Computed values

According to rev-vdW-DF2, Rb3LiI8 (Cm, no. 8) has a cell volume per atom of 47 Å³ per atom.
At the DFT-HSE06 level, RuCd2 (P4/mmm) (on the lattice of RuIn2) shows a calculated bandgap energy of 0.0 eV.
According to optB88-vdW, Ca2AuN (R3m) has an orientationally averaged effective hole mass (harmonic average) of 3.129 m_e.
According to SevenNet-l3i5 (machine-learned potential), RbNa2CuO2 (I4/mmm, no. 139) has an elastic modulus C11 of 57.98 GPa, an elastic modulus C12 of 19.95 GPa, an elastic modulus C13 of 27.81 GPa, an elastic modulus C33 of 32.72 GPa and an elastic modulus C44 of -1.34 GPa.
At the MACE-MPA-0 (machine-learned potential) level, YCuOSe (P4/nmm, no. 129) shows a minimum optical phonon frequency ω_min at the Γ point (imaginary modes negative) of 33.16 1/cm.
According to AM05, Rh5Ni (P4/mmm, no. 123) (+2% uniaxial deformation along [001]) has a calculated bandgap energy of 0.0 eV.
At the DFT-r2SCAN level, TiMoSi4 (F222) shows a cell volume per atom of 14 Å³ per atom.
According to DFT-PBEsol, orthorhombic NiSi (Pnma, no. 62) (biaxial ε∥ = +2%, (100) plane) has an electronic density of states near the Fermi level (within about 0.2 eV) of 0.265 states/eV per atom and an average in-plane stress (tensile positive) of 5.300 GPa.
At the r2SCAN+D3(BJ)-ATM level, Y2LuAlO6 (R-3, no. 148) (biaxial ε∥ = +2%, (10-10) plane) shows a direction-averaged optical dielectric constant of 3.944 and a direction-averaged n(0) of 1.986.
At the DFT-HSE06 level, CdO (P63mc) shows a calculated lowest direct bandgap of 1.033 eV. In experiments on CdO (Fm-3m), the smallest direct gap is 2.22 eV (polycrystal, optical, degenerate n-type, annealed at 800 C, Burstein shifted, photocurrent spectroscopy).
According to DFT-PBEsol, V2Ru2CoPt3 (Fmmm, no. 69) has a formation energy of -0.3 eV per atom.
At the vdW-DF3-opt1 level, L12 Pd3Sn (Pm-3m) shows a minimum optical phonon frequency ω_min at the Γ point (imaginary modes negative) of 114.2 1/cm.
According to optPBE-vdW, CsCuSe (Cmcm, no. 63) (-2.4% uniaxial deformation along [100]) has a calculated bandgap energy of 1.7 eV.
At the DFT-PBEsol level, Ca2Pt5AuAl4 (Cmmm, no. 65) (uniaxially strained by +1.5% along [001], zero transverse strain) shows a longitudinal stress in uniaxial tension (+) or compression (−) of 3.977 GPa.
At the PET-OMat-S (machine-learned potential) level, spinel CdIn2O4 (biaxial ε∥ = +1%, (110) plane) shows a strain energy per atom of 1.790 meV/atom and an average in-plane stress (tensile positive) of 1.952 GPa.
According to MACE-MPA-0 (machine-learned potential), Sr2SeH2 (I4/mmm, no. 139) has a K0 of 34 GPa.
According to PET-MAD-S 1.6 (machine-learned potential), SrMgPd6 (P4/mmm, no. 123) has a cell volume per atom of 17 Å³ per atom.
At the DFT-r2SCAN level, Ta8NiSi3 (P422, no. 89) shows a formation energy of -0.6 eV per atom.
According to PET-MAD-S 1.6 (machine-learned potential), Zr3Rh2AuAl3 (P-62m, no. 189) has an arithmetic mean of the Voigt and Reuss shear moduli of 61.81 GPa, an isotropic Young's modulus in the Voigt–Reuss–Hill (VRH) scheme of 162.3 GPa, an elastic modulus C11 of 232.8 GPa, an elastic modulus C12 of 85.24 GPa, an elastic modulus C13 of 126.6 GPa and an elastic modulus C33 of 162.8 GPa.
At the DFT-PBEsol level, HfSi2C3 (P3m1) shows a calculated bandgap energy of 1.0 eV.
At the HSE12 level, VZr3Ti2N6 (P-3m1, no. 164) shows an electronic density of states near the Fermi level (within about 0.4 eV) of 0.331 states/eV per atom.
According to DFT-HSE06, Mg2PtO4 (Pbam, no. 55) has a formation energy of -1.8 eV per atom.
According to r2SCAN+rVV10, HfPdAgGa (F-43m) has a cell volume per atom of 17 Å³ per atom.
At the DFT-HSE06 level, HfPdCu (P4/nmm, no. 129) (remark: without LO-TO splitting) shows a highest phonon wavenumber at q = 0 (without LO–TO splitting) of 200 1/cm.